DFT results

C15H14FNO4 (Pc) was studied in r²SCAN+rVV10, where its CBM effective mass equals 10.00 m_0.

Within r²SCAN+rVV10, Ba3SrTe4 (Cmmm) is found to have a CBM effective mass of 0.39 m_0.

Within r²SCAN+U, KGe2V3O9 (P6_3/mmc) is found to have a CBM effective mass of 23.00 m_0.

Within r²SCAN+rVV10, K3USn2Se6 (C2/m) is found to have a CBM effective mass of 9.40 m_0.

Within r²SCAN+rVV10, Fr2NbOCl5 (I4mm) is found to have a CBM effective mass of 2.10 m_0.

Within r²SCAN+rVV10, C3H4BrCdN3S (P2_1/c) is found to have a CBM effective mass of 1.40 m_0.

C30H40S8 (P-1) was studied in r²SCAN+rVV10, where its CBM effective mass equals 6.70 m_0.

BaNiRuO6 (C2) was studied in r²SCAN+U, where its CBM effective mass equals 3.80 m_0.

C8H8Cl4N4Pt (Cmce) was studied in r²SCAN+rVV10, where its CBM effective mass equals 4.20 m_0.

Within r²SCAN+rVV10, Na3AcNp2Te6 (C2/m) is found to have a CBM effective mass of 0.45 m_0.

Within r²SCAN, Ba2CdZnO2Se2 (P3m1) is found to have a CBM effective mass of 0.24 m_0.

CaSb2O4 (P42/mbc) was studied in r²SCAN, where its CBM effective mass equals 0.95 m_0.